First-principles data

Compound & Space group & Case & Functional & Remark & Result \\
\hline
HfSc$_{2}$Mn$_{3}$Ge$_{3}$ & Amm2, orthorhombic & - & DFT-PBEsol & - & electronic DOS in a window of about ±0.4 eV centered on the Fermi energy 0.662 states/eV per atom; spin polarization near E$_{F}$ -22.09 %; G$_{H}$ 82.42 GPa; Young's modulus (Voigt–Reuss–Hill average) 204.5 GPa; highest Γ-point phonon frequency of the simulation cell 309.0 cm^-1; maximum atom-resolved spin moment 2.258 μ_B \\
Na2TeBr4I2 & C2/m & - & SCAN & - & calculated smallest direct gap 2.005 eV \\
Y4Al3N7 & R3m & - & DFT-r2SCAN & - & calculated smallest direct gap 1.374 eV \\
ZrW$_{2}$AlC$_{2}$ & P6$_{3}$/mmc, hexagonal & - & DFT (LDA) & doubtful: it includes the strain energy of another functional's geometry & formation enthalpy -0.41 eV/atom \\
B19 TiAu martensite & - & (100) plane strained biaxially by -3% & DFT-r2SCAN & - & calculated band gap E$_{g}$ 0.00 eV \\
Hf$_{3}$Se$_{5}$Te & P3m1, trigonal & - & r2SCAN+rVV10 & - & calculated band gap E$_{g}$ 0.00 eV \\
HfRhNiCu & Pmmm, orthorhombic & (001) plane strained biaxially by -1.6% & DFT-r2SCAN & - & a 3.539 Å; unit-cell parameter b 3.824 Å; c 4.018 Å; D$_{calc}$ 12.33 g/cm³; mean NN distance 2.605 Å; shortest Cu–neighbor distance in the first coordination shell 2.605 Å \\
CoTe & P63/mmc & on the lattice of CrTe & DFT (LDA) & - & magnetic moment per atom 0.53 μB per atom \\
pyrite-type MgSe$_{2}$ & - & - & DFT-r2SCAN & - & G$_{H}$ 34.03 GPa; Young's modulus (Voigt–Reuss–Hill average) 84.78 GPa; c$_{11}$ 100.2 GPa; c$_{12}$ 33.30 GPa; c$_{44}$ 34.43 GPa \\
PdCu$_{2}$ & P$\bar{3}$m1, trigonal & - & DFT (LDA) & - & electronic DOS in a window of about ±0.2 eV centered on the Fermi energy 0.392 states/eV per atom; mean magnitude of the group velocity on the Fermi surface 7.478 10⁵ m/s \\
SnGeSTe & Pmn2$_{1}$, orthorhombic & - & vdW-DF3-opt1 & - & electron effective mass 0.40 m₀ \\
HfNbCu & P4/nmm, tetragonal & using the HfMoCu cell parameters & DFT-HSE06 & - & electronic DOS in a window of about ±0.2 eV centered on the Fermi energy 0.623 states/eV per atom \\